Calculated properties

Calculations on an O atom (neighbours In at 2.07 Å (which has 5 O), In at 2.07 Å (5 O), In at 2.09 Å (6 O)) in amorphous indium gallium oxide with an atomic In:Ga ratio of 2:1 (defect-free, quenched sample 6, 1 eV broadening, energy scale calibrated to ZnO's measured peak) with r²SCAN with a full core hole (remark: not checked against measurements; a learned potential made the glass) yield a peak cross-section of the O K-edge absorption (1st of 4 peaks) of 1.01 Mb, a peak cross-section of the O K-edge absorption (2nd of 4 peaks) of 0.87 Mb, a peak cross-section of the O K-edge absorption (3rd of 4 peaks) of 0.40 Mb and a peak cross-section of the O K-edge absorption (4th of 4 peaks) of 0.41 Mb.
With HISS + one-dimensional multiphonon theory with HSE06 coupling, we obtain for Sb on the La site in hexagonal La₂O₃ (net spin 0 μB at charge +2 and 1 μB at charge +1, in a metastable form at charge +2) (remark: one charge is never the lowest (negative U); the host also self-traps holes; depends on where the coupling is taken; such values missed their lab check badly, and real capture can be far faster) a direct multiphonon capture cross-section at 300 K (hole capture at charge +1) of 2.1e-18 cm².
Calculations on an ordered monolayer of the phosphonic acid C6H2F5O3P (R-PO(OH)2 → RPO3H* + ½ H2, R = pentafluorophenyl) on bare Mo(110) (2.86 molecules per nm², 1 per cell) with r²SCAN+rVV10 on rev-vdW-DF2 geometries (remark: this kind of calculation missed its lab check; such changes were mostly too negative) yield a change in work function on coating of -0.87 eV.
Calculations on the aqueous equilibrium [Hf(C2H3O2)(OH)(H2O)4]²⁺ + C2H4O2 ⇌ [Hf(C2H3O2)2(H2O)4]²⁺ + H2O (ligand, in any protonation state: acetate) with ωB97M-V/SMD//B3LYP-D4 with 12 explicit outer waters plus a DLPNO-CCSD(T) correction found without them (remark: not checked against measurements, and ωB97M-V/SMD's mean absolute error on binding constants is 2.5 log units) yield a log10 of the equilibrium constant at 25 °C of 3.4.
With RPBE on rescaled r²SCAN geometries, we obtain for a free-standing 1.5 nm diameter [100] nanowire of Os2Al3 [I4/mmm] (40 atoms per repeat, as Al24Os16, 300 K, current along the wire) (remark: not checked against measurements; functionals differ widely on its moments; its moments gain little, and may vanish with more k-points) a ballistic conductance of 14.6 G₀, a ballistic conductance per cross-sectional area of 0.629 ×10¹⁵ S/m², a ratio to the bulk's ballistic conductance per area of 1.17, a ratio to the bulk's conductivity (at the same constant relaxation time) of 0.772 and a share of the ballistic conductance in the better-conducting spin channel of 50 %.
Calculations on a Ga atom (bonded to 4 O; 2.81 Å from the defect) at an O vacancy holding two H (charge 0; as two H on metals; the missing O was bonded to 2 Ga and 1 Zn; nearest metals Ga at 1.7 Å, Zn at 1.8 Å, Ga at 2.1 Å, Ga at 3.0 Å and Ga at 3.3 Å) in amorphous gallium zinc oxide with an atomic Ga:Zn ratio of 2:1 with r2SCAN (remark: not checked against measurements; a learned potential made the glass; with the core hole its sign may differ) yield an initial-state Ga 1s binding-energy shift (relative to its element's mean in the defect-free film) of 0.36 eV and an initial-state Ga 1s binding-energy shift (relative to the same atom without the defect) of -0.04 eV.
Calculations on the etch step CF3I(g) → CF3 (near the surface, with no covalent bond to it) + I (on 2 Ni) (CF3I breaking its C-I bond) on clean (100) surface of NiO (1.38 nm² cell) with rev-vdW-DF2//r²SCAN+rVV10 (remark: not checked against measurements; a structure isn't fully relaxed; its electronic state is in doubt; no Hubbard U; the product is barely a minimum) yield a reverse barrier of -0.01 eV.
With rev-vdW-DF2 on r²SCAN+rVV10 geometries, we obtain for one NH3 molecule in Si-rich a-SiN:H with 13 at.% H (Si₅₂N₅₆H₁₆ model) (at one cell's lowest site, centred 1.93 Å from the nearest atom of the undisturbed glass, closest contact N to H 1.88 Å) (remark: not checked against measurements; the glass is a bond-switching model; for the intact gas, which may also react with the glass) a solution energy (from the free gas, negative if bound) of -0.56 eV.
Calculations on monolayer InS isostructural with GaSe, on a monolayer of polar Ga₂Se₃ isostructural with α-In₂Se₃ (1×1 on 1×1 cells, the polar layer strained to fit, the polar layer's dipole towards GaSe-type InS, which lies on its fourfold side) with HSE06 on r²SCAN+rVV10 geometries (remark: not checked against measurements) yield a valence band maximum relative to the vacuum above (at 0.33 of the way from Γ to M) of -5.534 eV, a share of the valence band maximum on layer 1 from the bottom of 100 %, a share of the valence band maximum on layer 2 from the bottom of 0.00 %, a conduction band minimum relative to the vacuum above (at Γ) of -4.269 eV, a share of the conduction band minimum on layer 1 from the bottom of 24 % and a share of the conduction band minimum on layer 2 from the bottom of 76 %.
With transition-state theory with Eckart tunneling on r²SCAN-D4//ωB97X-D3(BJ), we obtain for the gas-phase oxidative addition MoHCp(CO)2 + H2 → MoH3Cp(CO)2 (remark: the same calculation in ωB97M-V missed its lab check on rates; in ωB97M-V at 300 °C it's limited by collisions, so only an upper bound; overstated, as the saddle lies below the reactants; may be far slower at low pressure) a log10 of the rate constant in cm³ molecule⁻¹ s⁻¹ (100 °C, high-pressure limit) of -8.8, a log10 of the rate constant in cm³ molecule⁻¹ s⁻¹ (200 °C, high-pressure limit) of -8.8, a log10 of the rate constant in cm³ molecule⁻¹ s⁻¹ (300 °C, high-pressure limit) of -8.7 and a log10 of the rate constant in cm³ molecule⁻¹ s⁻¹ (400 °C, high-pressure limit) of -8.7.
With RPBE on rescaled r²SCAN geometries, we obtain for Cl bound to the B vacancy in NbB₂ [P6/mmm] (remark: not checked against measurements; the real crystal is probably full of vacancies, unlike this ideal one; the small cell strains the interstitial, raising its energy) a log10 of the vacancies per host atom needed to trap half of the Cl (100 °C) of -44.8, a log10 of the vacancies per host atom needed to trap half of the Cl (400 °C) of -25.2 and a log10 of the vacancies per host atom needed to trap half of the Cl (800 °C) of -16.2.
Calculations on one H2O molecule in GeSe₂ in the amorphous state (at one cell's bottleneck, in a ring of 10 Ge and 10 Se atoms, centred 2.46 Å from the nearest atom of the undisturbed glass, closest contact H to Se 2.33 Å) with r²SCAN on r²SCAN+rVV10 geometries (remark: not checked against measurements; a learned potential made the glass; one of the path's saddles is unconfirmed, so the barrier may be too low) yield a barrier to permeation (highest point of the easiest path through the glass, relative to the free gas) of 0.09 eV and a barrier to diffusion (highest point of the easiest path through the glass, relative to the lowest site) of 0.56 eV.
With LDA, we obtain for vacancy-compensated Nd-doped Pca2₁ HfO₂, Nd on 6.25% of cation sites and vacancies on 1.56% of O sites ((111) film at -2% biaxial strain, one quasi-random Hf30Nd2O63 cell, uniform polarization reversal through the tetragonal structure) (remark: not checked against measurements) a switching barrier of 59.8 meV per formula unit, an energy of the reversed state relative to the start, with the dopants left in place of 38.6 meV per formula unit and a spontaneous polarization (half the charge switched along c) of 51.9 μC/cm².
Calculations on Ga-Lu co-doped wurtzite AlN with 16.7% Ga and 16.7% Lu on the cation sites (stress-free, one quasi-random Al32Ga8Lu8N48 cell, uniform polarization reversal through the layered hexagonal structure) with PBEsol (remark: not checked against measurements) yield a switching barrier of 200.7 meV per formula unit, an energy of the reversed state relative to the start, with the dopants left in place of 0.1 meV per formula unit and a spontaneous polarization (half the charge switched along c) of 122.2 μC/cm².
With DD-r²SCAN, we obtain for a defect pair of H in an interstitial position and Ti on the Hf site in monoclinic HfO₂ (net spin 1 μB at charge 0 and 0 μB at charge -1, in a metastable form at charge 0) (remark: one charge is never the lowest (negative U); a lower electronic state was found; one vibration describes it poorly; such barriers missed their lab check, and real ones can be far lower) a classical capture barrier from the configuration-coordinate curves (electron capture at charge 0) of 0.67 eV and a Marcus capture barrier (electron capture at charge 0) of 0.14 eV.
Calculations on the reaction P=O + H2 → P(H)-OH of one molecule with one P=O bond in B- and P-doped silica glass with B:P:Si = 3:2:14 (simulated as Si₂₈B₆P₄O₇₅) (at one 1.45 Å bond picked as typical, with the attacked P bonded to O at 1.45, O at 1.57, O at 1.57 and O at 1.58 Å, and the double bond's O to 1 P) with r²SCAN+rVV10 (remark: barely checked against measurements; the glass is a bond-switching model; probably about 0.2 eV too low, to judge by coupled cluster on molecules) yield a transition-state energy (relative to the free gas and the empty glass) of 2.16 eV and an activation barrier (from the molecule's lowest state beside the bond) of 2.27 eV.
Calculations on substitutional Al on the Si site at the Si-terminated CoSi₂(111)/Ru(0001) coincidence interface (one solute atom per 0.86 nm², matched at 7:13 surface cells, rotated by 5.2°, Ru strained by 2% and 2%) with PBEsol (remark: the same calculation in r2SCAN missed its lab check; an idealized interface, with no sites tried inside the Ru; the conductor would break within itself first) yield a Rice-Wang change in the work of separation per solute atom (negative if embrittling) (solute on the Ru fracture surface) of 1.55 eV.
Calculations on a defect pair of substitutional Sn and substitutional Mg in diamond (C) (charge -2, atom: Sn with 6 C at 1.98 to 2.35 Å and 1 Mg at 2.29 Å, part of the defect) with HSE06 ΔSCF on r²SCAN geometries (remark: such values missed their lab check, which had only other elements; one k-point can split like atoms by about 0.3 eV) yield a core-level Sn 3d binding-energy shift (relative to Sn on C's site at charge 0) of -2.26 eV.
Calculations on a Ga atom (bonded to 5 O at 1.82 to 2.29 Å) in amorphous In-Ga-Zn oxide (In:Ga:Zn = 3:1:1) (defect-free, quenched sample 8) with r2SCAN (remark: such values missed their lab check; a learned potential made the glass; the sign means little, as η is near 1) yield a quadrupole coupling C_Q of ⁷¹Ga of -18.2 MHz and a field-gradient asymmetry η of 0.95.
Calculations on the reaction H* + H* → H2(g) (recombinative desorption) at two top atoms that face each other across a trough (Ga-H and P-H) on otherwise uncovered GaP(110) (1.25 nm² cell) with transition-state theory on rev-vdW-DF2//r²SCAN+rVV10 (remark: r2SCAN+rVV10 missed its lab check on barriers) yield a log10 of the rate constant of crossing the barrier in s⁻¹ (400 °C) of 8.6, a log10 of the rate constant of crossing the barrier in s⁻¹ (550 °C) of 9.4 and a log10 of the rate constant of crossing the barrier in s⁻¹ (700 °C) of 10.0.
With RPBE at r²SCAN's lattice, we obtain for a defect pair of H in an interstitial position and the Be vacancy in bromellite (BeO) (charge -1, Cs symmetry, local vibrational mode: the 3rd highest of 3, a bend or wag of H across its bond to O) (remark: its lab check passed, but had no case like this; may lie within the host's longitudinal optical band) a harmonic wavenumber of 1087 cm-1.
Calculations on BaTiO₃ (perovskite, 8 f.u. cell, 3 Nd in place of Ba, 3 Al in place of Ti) (one quasi-random cell, stress-free, space group P1) with DD-PBE0 on r²SCAN+rVV10 geometries (remark: not checked against measurements; 4f levels left out) yield a computed band gap of 3.35 eV.
Calculations on the reaction Si-C + CH3OH → Si-OCH3 + H-C of one molecule with one Si-C bond in amorphous Si₂₈B₂₄N₅₄C₈H₁₀ cell representing SiBCN with 8 at.% H (at one 1.81 Å bond picked as typical, with the attacked Si bonded to 2 N and 2 C, and the leaving C to 2 B and 2 Si at angles of 81°, 104° and 132° to the bond) with rev-vdW-DF2 on r²SCAN+rVV10 geometries (remark: not checked against measurements; the glass is a bond-switching model; this glass's gap and easiest reactions may be those of defects) yield an energy of the molecule beside the bond before it reacts (relative to the free gas and the empty glass) of -0.77 eV.
With HISS, we obtain for substitutional Cl on the O site in amorphous In-Ga-O (In:Ga = 1:5) (at an O site originally bonded to Ga at 1.87 Å, Ga at 1.91 Å, Ga at 1.92 Å) (remark: a learned potential made the glass; not checked against measurements; one site in one model; includes a lasting rearrangement of the glass) a Fermi level, counted upwards from the conduction band minimum, at which the ion takes two electrons and parts into a neutral O vacancy and a distant ion (charge +1) of -0.11 eV.